r2SCAN+rVV10 run on Si4O5N2 (amorphous), reaction Si-O + H2 → Si-H + H-O of one molecule with one Si-O bond, one bond selected for low TS and product energies, r = 1.65 Å, CN(attacked Si) = 2 O + 2 N, CN(leaving O) = 2 Si, angle at the leaving atom 91° (remark: a learned potential made the glass; other bonds change too) finished: ΔE_ZPE at the TS (vs. free gas + empty glass) = 0.14 eV
r2SCAN+rVV10 run on WO3 (amorphous), reaction W-O + HF → W-F + H-O of one molecule with one W-O bond, one representative site, d(W–O) = 1.94 Å, ∠W–O–W = 121°, attacked W bound to 6 O, leaving O to 2 W (remark: a learned potential made the glass; its cells are open ones, with large voids; the attacked bond doesn't fully break) finished: ΔE_ZPE at the TS (vs. free gas + empty glass) = -0.01 eV, ZPE(products) − ZPE(free reactant molecule) − ZPE(empty glass) = 0.12 eV
r2SCAN+rVV10 run on hydroxylated anatase TiO2(001) with 4.7×10¹⁴ cm⁻² terminal OH groups, reaction O-H* + MgCp2 → O-Mg(C5H5)* + CpH (first ligand exchange), 1.28 nm² simulation cell (remark: charge probably enters the slab's conduction band, so it's sensitive to the k-mesh and method) finished: ΔE_ZPE of the TS with respect to the separated reactants = -0.02 eV
r2SCAN+rVV10 run on InGaZnO4 (amorphous), reaction In-O + NH3 → In-NH2 + H-O of one molecule with one In-O bond, one representative 2.13 Å In–O bond, attacked In bonded to 5 O, leaving O bonded to 1 Ga, 2 Zn and 1 In at 110°, 114° and 116° to the bond (remark: a learned potential made the glass; other bonds change too; rough, as the saddle's unstable mode wasn't resolved) finished: ΔE_ZPE at the TS (vs. free gas + empty glass) = 0.05 eV
r2SCAN+rVV10 run on clean Ti(0001), reaction CoCp(CO)2 → Co(C5H5)(CO)* + CO* (dissociative adsorption), 1.19 nm² simulation cell (remark: r2SCAN+rVV10's magnetism here may be an artefact) finished: ΔE_ZPE of the TS with respect to the separated reactants = -0.09 eV, ZPE(product) − ZPE(separated reactants) = -0.07 eV
r2SCAN+rVV10 run on SnO2 (amorphous), reaction Sn-O + NH3 → Sn-NH2 + H-O of one molecule with one Sn-O bond, attack on Sn bonded to 5 O, cleaving one typical 2.07 Å bond to O that links 3 Sn, at 113° and 128° to that bond (remark: a learned potential made the glass; other bonds change too; the attacked bond doesn't fully break; includes a lasting rearrangement of the glass) finished: ΔE_ZPE at the TS (vs. free gas + empty glass) = 0.06 eV, ZPE(products) − ZPE(free reactant molecule) − ZPE(empty glass) = 0.13 eV